* Bi2 Sc1 Zr1 (P-3m1), (10-10) face: RPBE Ead of N using RPBE -0.86 eV
* Cu1 Li1 Sb1 (F-43m): r2SCAN formation energy -0.4 eV/atom
* Ba4As2Te (I-42d): r²SCAN+rVV10 modulus of rigidity (G) 20 GPa, Young's modulus 50 GPa
* N2 Ta1 Y1 (P63/mmc), (10-11) face: r2SCAN E_surf 2.2 J m⁻²
* Sb1 Sc2 Se2 (R-3m), (0001) face: r²SCAN+rVV10 E_surf 0.1 J m⁻²
* Al1 B4 Ta1 (P6/mmm): r2SCAN formation energy -0.4 eV/atom
* O5 Ta2 (I4/mmm): r2SCAN theoretical density 7.40 g/cm³, signed distance to the hull of all other phases (positive above) 38 meV/atom, cohesive energy 7.35 eV/atom [experiment: O5 Ta2 (phase not stated): cohesive energy = 7.16 eV per atom (atomization enthalpy at 298 K, from measured heats, thermochemical cycle); O5 Ta2 (tantite): density = 8.45 g/cm³ (calculated from X-ray cell)]
* Cs2 Ge1 Te3 (C2/m): r2SCAN theoretical density 4.07 g/cm³, signed distance to the hull of all other phases (positive above) 65 meV/atom, cohesive energy 2.77 eV/atom